orthorhombic Rb2LiGaAs2 [Ibam, #72]
functional: r2SCAN+rVV10 shifted to the HSE06 gap
static refractive index n(0): 2.67
clamped-ion dielectric permittivity ε(∞): 7.12
n(589 nm): 3.22
long-wavelength refractive-index anisotropy: 0.200
optical anisotropy Δn (589 nm): 0.347
direct absorption edge (α = 1 μm⁻¹): 1.99 eV

triclinic C4H22Cl3O10Pr [P-1, #2]
functional: r2SCAN+rVV10 shifted to the HSE06 gap
static refractive index n(0): 1.59
clamped-ion dielectric permittivity ε(∞): 2.54
n(589 nm): 1.61
long-wavelength refractive-index anisotropy: 0.019
optical anisotropy Δn (589 nm): 0.019
V-number: 62

trigonal MgMnBr6 [P-31m, #162]
functional: r2SCAN+U+rVV10 shifted to the HSE06 gap
static refractive index n(0): 2.41
clamped-ion dielectric permittivity ε(∞): 5.81
n(589 nm): 1.82
long-wavelength refractive-index anisotropy: 0.062
optical anisotropy Δn (589 nm): 0.707
direct absorption edge (α = 1 μm⁻¹): 1.37 eV

rhombohedral Li2PbGeCl6 [R3, #146]
functional: r2SCAN+rVV10 shifted to the HSE06 gap
static refractive index n(0): 1.96
clamped-ion dielectric permittivity ε(∞): 3.84
n(589 nm): 2.02
long-wavelength refractive-index anisotropy: 0.013
optical anisotropy Δn (589 nm): 0.017
V-number: 23